a single gas-phase pair of neutral Sc and Ga atoms (lowest-lying state found, unrestricted orbitals) was studied in scalar-relativistic LDA (remark: unlike r2SCAN's), where its net number of unpaired spins (0.25 Å apart) equals 2.
an isolated pair of neutral C and F atoms (lowest electronic state found, spin-unrestricted) was studied in scalar-relativistic Hartree-Fock (remark: unlike r2SCAN's), where its net number of unpaired spins (0.125 Å apart) equals 3 and its net number of unpaired spins (0.35 Å apart) equals 3.
Within scalar-relativistic r2SCAN, a single gas-phase pair of neutral Mn and Ta atoms (lowest-lying state found, unrestricted orbitals) (remark: spin-contaminated, so the true ground state's may differ) is found to have a net number of unpaired spins (1.2 Å apart) of 0.00, a net number of unpaired spins (1.8 Å apart) of 0.00 and a net number of unpaired spins (2 Å apart) of 0.00.
Within scalar-relativistic r2SCAN, an isolated pair of neutral Ar and Rb atoms (lowest electronic state found, spin-unrestricted) (remark: spin-contaminated, so the true ground state's may differ) is found to have a net number of unpaired spins (1.3 Å apart) of 1.
Within scalar-relativistic r2SCAN, a single gas-phase pair of neutral Zr and Pt atoms (lowest-lying state found, unrestricted orbitals) (remark: spin-contaminated, so the true ground state's may differ) is found to have a net number of unpaired spins (0.35 Å apart) of 0.00 and a net number of unpaired spins (0.7 Å apart) of 2.
Within scalar-relativistic Hartree-Fock, a single gas-phase pair of neutral Sr and Hg atoms (lowest-lying state found, unrestricted orbitals) (remark: unlike r2SCAN's) is found to have a net number of unpaired spins (2.6 Å apart) of 2.
a single gas-phase pair of neutral B and P atoms (lowest-lying state found, unrestricted orbitals) was studied in scalar-relativistic r2SCAN, where its net number of unpaired spins (1.4 Å apart) equals 0.00 and its net number of unpaired spins (1.5 Å apart) equals 2.
Within scalar-relativistic LDA, a single gas-phase pair of neutral Ar and Ba atoms (lowest-lying state found, unrestricted orbitals) (remark: unlike r2SCAN's) is found to have a net number of unpaired spins (0.3 Å apart) of 0.00, a net number of unpaired spins (1 Å apart) of 0.00, a net number of unpaired spins (1.2 Å apart) of 2, a net number of unpaired spins (1.3 Å apart) of 2 and a net number of unpaired spins (1.5 Å apart) of 0.00.
an isolated pair of neutral Cl and Hf atoms (lowest electronic state found, spin-unrestricted) was studied in scalar-relativistic r2SCAN, where its net number of unpaired spins (0.3 Å apart) equals 1, its net number of unpaired spins (0.35 Å apart) equals 1, its net number of unpaired spins (0.4 Å apart) equals 1, its net number of unpaired spins (0.45 Å apart) equals 1, its net number of unpaired spins (0.5 Å apart) equals 1 and its net number of unpaired spins (0.6 Å apart) equals 1.
an isolated pair of neutral Tc and Pd atoms (lowest electronic state found, spin-unrestricted) was studied in scalar-relativistic PBE0 (remark: unlike r2SCAN's), where its net number of unpaired spins (1.6 Å apart) equals 1.
Within scalar-relativistic ωB97M-V, a single gas-phase pair of neutral Cd and Ta atoms (lowest-lying state found, unrestricted orbitals) (remark: unlike r2SCAN's) is found to have a net number of unpaired spins (2.8 Å apart) of 3.
Within scalar-relativistic MP2, a single gas-phase pair of neutral Si and Rb atoms (lowest-lying state found, unrestricted orbitals) (remark: unlike r2SCAN's) is found to have a net number of unpaired spins (0.45 Å apart) of 1 and a net number of unpaired spins (1 Å apart) of 1.
Within scalar-relativistic PBE0, an isolated pair of neutral Be and Zr atoms (lowest electronic state found, spin-unrestricted) (remark: unlike r2SCAN's) is found to have a net number of unpaired spins (0.2 Å apart) of 2 and a net number of unpaired spins (0.4 Å apart) of 0.00.
Within scalar-relativistic r2SCAN, a single gas-phase pair of neutral Mn and Sb atoms (lowest-lying state found, unrestricted orbitals) is found to have a net number of unpaired spins (0.45 Å apart) of 4, a net number of unpaired spins (0.5 Å apart) of 2, a net number of unpaired spins (0.6 Å apart) of 2, a net number of unpaired spins (0.7 Å apart) of 2, a net number of unpaired spins (0.8 Å apart) of 2 and a net number of unpaired spins (0.9 Å apart) of 2.
a single gas-phase pair of neutral Ni and Ga atoms (lowest-lying state found, unrestricted orbitals) was studied in scalar-relativistic Hartree-Fock (remark: unlike r2SCAN's), where its net number of unpaired spins (0.25 Å apart) equals 3, its net number of unpaired spins (1.1 Å apart) equals 3, its net number of unpaired spins (1.2 Å apart) equals 3, its net number of unpaired spins (1.3 Å apart) equals 3, its net number of unpaired spins (1.4 Å apart) equals 3 and its net number of unpaired spins (1.5 Å apart) equals 3.
Within scalar-relativistic CCSD(T), an isolated pair of neutral Li and Mn atoms (lowest electronic state found, spin-unrestricted) (remark: unlike r2SCAN's) is found to have a net number of unpaired spins (0.45 Å apart) of 2, a net number of unpaired spins (0.5 Å apart) of 2, a net number of unpaired spins (0.6 Å apart) of 2, a net number of unpaired spins (0.7 Å apart) of 2, a net number of unpaired spins (0.8 Å apart) of 2 and a net number of unpaired spins (0.9 Å apart) of 2.